Formula	Symmetry	Method	Mixing enthalpy with respect to P63mc ZnS and P63mc MgS [meV per atom]
MgZnS2	Pmc21	MACE-MPA-0 (machine-learned potential)	8.352